Simulation summary

r²SCAN+rVV10 predicts that the reaction In-O + NH3 → In-NH2 + H-O of one molecule with one In-O bond in glassy In<sub>2</sub>O<sub>3</sub> (molecule-free reference at a typical 2.15 Å bond, attacked In 5-fold coordinated by O, leaving O bound to 4 In at 99°, 102° and 107° to the bond) (remark: a learned potential made the glass) has a net Bader charge of the indium atom under attack of 1.90 e and a Bader charge of the leaving oxygen of -1.28 e.